First-principles data

When N in an interstitial position (Nᵢ) in 4H-silicon carbide (P6₃mc, No. 186) (4H polytype, charge -1, no free-carrier scattering, averaged over directions) is calculated with r²SCAN + T-matrix and Boltzmann transport (remark: this method missed its lab check on dopants that give free carriers; the defect's scattering is probably a little low; rough, as it's largely extrapolated to long waves), the phonon thermal conductivity at room temperature and a defect density of 1 × 10²¹ cm⁻³ is 75.5 W/(m K). We ran DFT-r2SCAN on an O atom (bonded to 2 Ga and 2 Zn; 2.65 Å from the defect) at an O vacancy (charge +2; the missing O was bonded to 1 Ga and 3 Zn; nearest metals Zn at 2.3 Å, Zn at 2.4 Å, Zn at 2.7 Å, Ga at 3.0 Å and Ga at 3.5 Å) in non-crystalline Ga-Zn oxide of metal composition Ga:Zn = 1:2 (remark: not checked against measurements; a learned potential made the glass; without the cell's charged background, about 0.2 eV higher per unit of positive charge; with the core hole its sign may differ) and found that its O 1s XPS binding energy shift (initial-state approximation) referenced to the mean of all O sites in the defect-free film is 0.91 eV and its O 1s binding energy shift in the initial-state approximation, relative to the same atom without the defect is 0.17 eV. When an O atom (bonded to 4 In; 3.58 Å from the defect) at an O vacancy with one H 3.3 Å away (charge -1; as H on metal; the missing O was bonded to 2 Ga and 1 Zn; the metals nearest to the vacant site are Ga at 1.6 Å, In at 2.0 Å, Ga at 2.2 Å, Zn at 3.3 Å and In at 3.7 Å) in amorphous oxide with a metal composition of In:Ga:Zn = 10:1:1 is calculated with LAK on r²SCAN geometries (remark: such values missed their lab check; a learned potential made the glass; it may ionize in a larger cell; metals trap two of the electrons, and in HSE06 such forms are almost never as stable as charge +1; includes a lasting rearrangement of the glass), the C_Q(¹⁷O) is -1.83 MHz. We ran r²SCAN on HSE06 geometries on a N–Nb defect pair (Nᵢ–Nb_Hf) in m-hafnium oxide (charge -1, spin 1/2, about C1 symmetry, nucleus: O with 3 Hf at 2.14 to 2.24 Å and 1 Nb at 2.23 Å, 2.23 Å from the atom with the most spin) (remark: this charge is never the stable one) and found that its ¹⁷O C_Q is -0.95 MHz and its N↑ − N↓ in the atom's Voronoi cell is 0.040 electrons. We ran DFT-r2SCAN on a N–Ge defect pair (NO–GeIn) in bixbyite indium oxide (charge +3, C1 symmetry, local vibrational mode: the highest of 2, mainly a stretch of O-N) (remark: its lab check passed, but had no case like this) and found that its isotopic shift in harmonic frequency on replacing the defect's ¹⁴N with ¹⁵N is -18.7 1/cm and its harmonic wavenumber shift Δν for ¹⁸O-for-¹⁶O substitution at one oxygen atom 1.36 Å from the defect's nitrogen is -29.1 1/cm. When a Ga atom (neighbours O at 1.86, 1.88, 1.94 and 2.17 Å; H at 1.64 Å; nearest metal Ga at 3.00 Å; 1.64 Å from the defect) at an O vacancy holding one H (charge -1; as H on metal; the missing O was bonded to 1 In and 2 Ga; nearest metals In at 1.8 Å, Ga at 1.8 Å, Ga at 2.4 Å, Ga at 3.2 Å and Ga at 3.3 Å) in amorphous oxide with a metal composition of In:Ga:Zn = 1:4:1 is calculated with DFT-r2SCAN (remark: such values missed their lab check; a learned potential made the glass; metals trap two of the electrons, and in HSE06 such forms are almost never as stable as charge +1), the ⁷¹Ga QCC (C_Q) is -16.1 MHz and the η (EFG) is 0.78. We ran r²SCAN+rVV10 on a bilayer of SnSSe (Se-Sn-S from the bottom) on SnSSe (S-Sn-Se from the bottom) sliding from AbC AcB to AbC BaC stacking (sites lettered from the bottom, anions in capitals) (remark: not checked against measurements) and found that its shear domain-wall energy per unit length in the FK model is 0.720 eV/nm, its tensile domain-wall energy per unit length in the FK model is 1.174 eV/nm and its domain wall width w_tensile (FK model) is 6.29 nm. When hydrogen interstitial (H_i) in amorphous Sn-Zn oxide with Sn:Zn = 1:1 (155-atom sample no. 4) is calculated with HSE06 + transition-state theory with r²SCAN prefactors (remark: a learned potential made the glass; the activation energy is too high, to judge by measurements on In-Ga-Zn oxides), the log₁₀(D / cm² s⁻¹) in charge state +1 at 100 °C is -17.9, the log₁₀(D / cm² s⁻¹) in charge state +1 at 200 °C is -14.5, the log₁₀(D / cm² s⁻¹) in charge state +1 at 300 °C is -12.3 and the log₁₀(D / cm² s⁻¹) in charge state +1 at 400 °C is -10.8. When the band of the O-H stretch of weakly hydrogen-bonded OH bonded to two Zr (one mode per cell) at the reacting site after the step O-H* + MoO2Cl2 → O-MoO2Cl* + HCl on hydroxylated m-ZrO₂(001) with 7.5 bridging OH/nm² (1.1 nm² cell) is calculated with rev-vdW-DF2 (remark: the product may have lower forms), the avg. bond length (stretching bonds) is 0.977 Å. We ran r²SCAN-D4/SMD//B3LYP-D4 on Si–N bond cleavage by aqueous H₂PO₄⁻ in the silicon nitride cluster model Si(NH₂)F₂-NHSiH₃ (3 further explicit waters, etchant at 1 mol/L, an alternative to the lowest path found, associative path) (remark: this method missed its lab check; the vibrations don't confirm a saddle; ωB97M-V's Si-N barriers are far below those from measured etch rates) and found that its ΔG‡(25 °C, largest rise from reactants or any earlier minimum) is 35.3 kJ mol⁻¹. We ran PBEsol ΔSCF on r²SCAN+rVV10 geometries on an N atom (in NH2; bonded to 2 H, and to 2 Cu of the surface; one of 2 alike) of the adsorbed product of the step N2H4 → NH2* + NH2* (N2H4 dissociates at its N-N bond) on bare Cu(100) surface (coverage 0.99 per nm²) (remark: not checked against measurements; the product may have lower forms) and found that its N 1s binding energy shift with respect to N bound to 2 H and another N in gaseous N₂H₄ (adsorbate-free surface's work function added) is -3.59 eV. We ran HSE06 on r²SCAN geometries on a Ga atom (bonded to 4 O; 3.76 Å from the defect) at interstitial H (charge -1; as H on metal; nearest metals Ga at 1.8 Å, In at 1.9 Å, Ga at 3.1 Å, Ga at 3.3 Å and Ga at 3.3 Å) in amorphous oxide with a metal composition of In:Ga:Zn = 1:3:2 (remark: such values missed their lab check; a learned potential made the glass; usually not the lowest form at this charge; includes a lasting rearrangement of the glass) and found that its ⁷¹Ga QCC (C_Q) is -17.1 MHz. We ran HSE06 ΔSCF on an O atom (bonded to 4 Zr at 2.18 to 2.44 Å; 4.6 Å from the defect's centre; 5.4 Å into the amorphous ZrO2 from the other interface) at an O vacancy (charge +1; spin moment 1 μB; 5.6 Å into the amorphous ZrO2 from the interface) in a stack of amorphous ZrO₂/amorphous Al₂O₃ heterostructure (remark: atoms' shifts narrowly missed their lab check; one small model of the interface; the mean of any spin-split line; includes a wider rearrangement of the stack) and found that its oxygen 1s binding energy minus its average over the interior of the amorphous ZrO₂ lacking the defect is 0.05 eV. We ran DFT-r2SCAN on CdTe (F-43m) with I replacing 3.12% of the Te atoms (4.5×10²⁰ cm⁻³) (periodic array of neutral dopants, at the undoped r2SCAN+rVV10 lattice, no spin-orbit coupling) (remark: the same calculation in HSE06 missed its lab check; the sampled k-points may miss some valleys) and found that its shift of the absorption edge to higher energy in the dopant-free host with the same number of extra electrons in jellium is 1.101 eV, its optical mass m_opt with the donors replaced by host atoms and jellium at the same free-electron count is 0.360 m0 and its unscreened ħω_p (undoped host, same electron count, jellium background) is 1.32 eV. When Co on Hf's site in HfSiO4 (I41/amd) (charge -3, spin 1, about C2v symmetry, nucleus: Hf with 8 O at 2.00 to 2.36 Å, 3.4 Å from the atom with the most spin, mean of 2 alike) is calculated with DFT-HSE06 (remark: hardly checked against measurements for such a metal; the isotropic part lacks core polarization), the ¹⁷⁷Hf isotropic hyperfine parameter a_iso is -0.91 MHz and the axial part (A∥ − A_iso)/2 of the ¹⁷⁷Hf hyperfine tensor is 0.13 MHz. When tetragonal copper dialuminide (I4/mcm, No. 140) (C16 structure, in tension along [001], other stresses relaxed) is calculated with DFT-r2SCAN, the length of the most stretched Cu–Cu bond at 0% tensile strain is 2.403 Å, the length of the most stretched Cu–Cu bond at 1% tensile strain is 2.427 Å, the length of the most stretched Cu–Cu bond at 2.5% tensile strain is 2.463 Å, the length of the most stretched Cu–Cu bond at 5% tensile strain is 2.523 Å, the length of the most stretched Cu–Cu bond at 5.6% tensile strain is 2.539 Å and the length of the most stretched Cu–Cu bond at 6.2% tensile strain is 2.554 Å. When an O atom (bonded to C, and to Al of the surface; accepting an H bond from O) of intact adsorbed acetylacetone (enol) on clean α-Al₂O₃(11̄02) (coverage 0.82 per nm²) is calculated with PBEsol ΔSCF on r²SCAN+rVV10 geometries (remark: not checked against measurements; at best metastable, as a reacted form is lower), the ΔBE(O 1s) relative to gas-phase acacH (O bonded to C) is 0.95 eV. We ran ωB97M-V//r²SCAN+rVV10 on MeOH adsorbed on bare diamond(100), with symmetric dimers (2×1) (coverage 0.99 per nm², reacted: split into CH3O (on C) and H (on C), 1 O-H bond opened) (remark: the same calculation in r2SCAN+rVV10 missed its lab check; other products may be lower) and found that its energy change on reactive adsorption of the gas-phase molecule (negative if exothermic) is -3.56 eV. We ran DFT-HSE06 on a vacancy–Y defect pair (VO–YHf) in HZO (Pc, No. 7) (polar orthorhombic phase, Hf and Zr in alternate (001) planes, charge 0, spin 1/2, on the O site with 2 Hf and 1 Zr at a mean 2.11 Å, about C1 symmetry, nucleus: Hf with 6 O at 2.02 to 2.22 Å, 3.6 Å from the atom with the most spin) (remark: the isotropic part lacks core polarization) and found that its ¹⁷⁷Hf HFC principal value A_ii (lowest in magnitude) is 45.1 MHz, its ¹⁷⁷Hf principal hyperfine coupling constant (middle by magnitude) is 47.3 MHz and its ¹⁷⁷Hf A-tensor eigenvalue of largest magnitude is 69.9 MHz. When the aqueous cleavage of the Si-Ge bond of SiH-Ge at a corner of a ten-atom cage cut from silicon and capped with H, as on a (111) face, with Si elsewhere (a cluster model of SiGe) by HF (3 further explicit waters, etchant at 1 mol/L, associative path) is calculated with ωB97M-V/SMD//B3LYP-D4 (remark: this method missed its lab check; rough, as its top isn't a saddle; ωB97M-V's barriers for Ge and SiGe are far above those from measured etch rates), the ΔG‡(25 °C, largest rise from reactants or any earlier minimum) is 111.9 kJ mol⁻¹, the log₁₀(k_TST/s⁻¹) per bond (25 °C, [etchant] = 1 M) is -6.8 and the dilute-limit log k at 25 °C (k = second-order Eyring rate constant per bond in M⁻¹ s⁻¹) is -6.8. When F on O's site next to a vacancy of O in alpha-SnO (P4/nmm) (charge +1, atom: Sn with 2 O at 2.16 to 2.24 Å and 1 F at 2.43 Å, 2.2 Å from the defect) is calculated with HSE06 ΔSCF on r²SCAN geometries (remark: such values missed their lab check, which had only other elements), the Sn 3d XPS chemical shift relative to the defect-free host is -0.20 eV. We ran ωB97X-D3(BJ) on an intermediate of the gas-phase ligand exchange IrF6 + Al(N(CH3)2)3 → Ir(N(CH3)2)F5 + Al(N(CH3)2)2F (quartet, whose only reacting bonds are the old Al-N and the new Al-F) (remark: spin-contaminated) and found that its ΔS with respect to the free reactants at 298 K and 1 bar is -127.3 J/(mol K), its fluorine–aluminum interatomic distance (shorter additional reactant–reactant bond) is 1.76 Å, its Mayer bond order of the shorter additional F-Al bond between the two reactants is 0.81, its fluorine–aluminum interatomic distance (longer additional reactant–reactant bond) is 1.86 Å, its Mayer bond order of the longer additional F-Al bond between the two reactants is 0.59 and its overall charge on the first reactant's atoms by Hirshfeld (stockholder) partitioning is -1.16 e. We ran optB86b-vdW on InSe 5-layer slab, AbbA/BccB/CaaC/AbbA/BccB stacking (sites lettered from the bottom, anions in capitals) (remark: not checked against measurements; sensitive to the choice of valence shells) and found that its layer-layer binding energy per vdW interface is 18.84 meV Å⁻². When a C atom (bonded to O and W, and to 3 W of the surface; C-O 1.27 Å, C-W 2.23 Å, C-surface W 2.08 to 2.65 Å) of intact adsorbed W(CO)6 on bare W(110) surface (coverage 0.88 per nm²) is calculated with r²SCAN+rVV10 (remark: partly dissociated, with a bond stretched by over 18%; at best metastable, as a reacted form is lower), the vertical distance above the highest heavy atom of the adsorbate-free surface is 1.7 Å. We ran LAK on r²SCAN geometries on a Ga atom (bonded to 4 O; 3.20 Å from the defect) at an O vacancy (charge +2; the missing O was bonded to 1 Ga and 3 Zn; nearest metals Zn at 2.2 Å, Zn at 2.4 Å, Zn at 2.8 Å, Ga at 2.9 Å and Ga at 3.1 Å) in amorphous Ga-Zn oxide (Ga:Zn = 1:5) (remark: such values missed their lab check; a learned potential made the glass; includes a lasting rearrangement of the glass) and found that its ⁷¹Ga QCC (C_Q) is 17.9 MHz. When the gas-phase dissociative electron attachment e⁻ + AsH(NEtMe)2 → AsH(NEtMe)⁻ + NEtMe is calculated with r²SCAN-D4//ωB97X-D3(BJ) (remark: not checked against measurements), the minimum energy thermochemically required for the reaction at 0 K is 1.13 eV. When an In atom (bonded to 4 O; 4.00 Å from the defect) at interstitial H (charge -1; as a hydroxyl; nearest metals In at 2.5 Å, In at 2.5 Å, In at 2.7 Å, Zn at 2.8 Å and In at 2.9 Å) in non-crystalline In-Zn oxide of metal composition In:Zn = 1:1 is calculated with DFT-r2SCAN (remark: such values missed their lab check, which had only other elements; a learned potential made the glass; it may ionize in a larger cell; metals trap two of the electrons, and in HSE06 such forms are almost never as stable as charge +1), the ¹¹⁵In quadrupolar coupling constant C_Q is -285 MHz and the η (EFG) is 0.66. When the reaction HOCl + SiH(OH)(GeH₃)₂ → HCl + SiH(OH)(GeH₃)(OGeH₃) in aqueous solution (undissociated molecules at 1 mol/L in pure water, no explicit solvent) is calculated with ωB97M-V/C-PCM//B3LYP-D4 (remark: checked against only a few measurements), the free-energy change ΔG from reactants to products at 25 °C is -370.2 kJ mol⁻¹. We ran r²SCAN ΔSCF on r²SCAN+rVV10 geometries on a Ga atom (bonded to 2 C and Cl, and to O of the surface) of intact adsorbed GaMe2Cl on (101) surface of α-cristobalite SiO₂ with a single-silanol density of 4.9 nm⁻² (coverage 0.61 per nm²) (remark: its lab check passed, but had no case like this; its calibration, in a metal, may not carry over) and found that its BE(Ga 2p3/2) relative to E_vac of the surface prior to adsorption (single-line experimental calibration) is 1123.14 eV. We ran r²SCAN+rVV10 on one CH4 molecule in GeSe₂ with an amorphous structure (at one cell's lowest site, centred 3.61 Å from the nearest atom of the undisturbed glass, closest contact H to Se 3.09 Å, at rest) (remark: a learned potential made the glass) and found that its largest harmonic wavenumber of the guest species with the host immobilized is 3130 1/cm, its 2nd highest harmonic frequency of the guest (host atoms fixed) is 3120 1/cm, its 3rd highest harmonic frequency of the guest (host atoms fixed) is 3120 1/cm, its guest harm. vib. freq. (4th highest, glass fixed) is 2990 1/cm, its guest harm. vib. freq. (5th highest, glass fixed) is 1530 1/cm and its guest harm. vib. freq. (6th highest, glass fixed) is 1530 1/cm. When an O–C defect pair (ON–CB) in cubic boron nitride (charge -1, spin 1/2, about Cs symmetry, nucleus: B with 4 N at 1.52 to 1.59 Å, 2.11 Å from the atom with the most spin, mean of 2 alike) is calculated with DFT-HSE06 (remark: in a test radical the isotropic part was over 25% off the all-electron value), the boron-11 hyperfine tensor eigenvalue closest to zero is 8.99 MHz, the boron-11 HFC principal value (second largest in magnitude) is 10.7 MHz, the principal ¹¹B hyperfine coupling constant with the largest absolute value is 13.0 MHz and the part of the ¹¹B hyperfine constant a_iso due to core-electron spin polarization is 0.31 MHz. We ran DFT-r2SCAN on an H atom (of a hydroxyl; nearest O at 0.977 and 1.97 Å; its O has Zn at 2.01 Å (which has 4 O), In at 2.24 Å (4 O)) at interstitial H (charge -1; as a hydroxyl; nearest metals Zn at 2.5 Å, In at 2.7 Å, Zn at 2.7 Å, Zn at 2.8 Å and In at 3.1 Å) in amorphous In-Ga-Zn oxide (In:Ga:Zn = 2:1:3) (remark: such values missed their lab check, which had only other elements; a learned potential made the glass; metals trap two of the electrons, and in HSE06 such forms are almost never as stable as charge +1; includes a lasting rearrangement of the glass) and found that its ²H quadrupole coupling constant C_Q is 0.260 MHz and its η (EFG) is 0.02.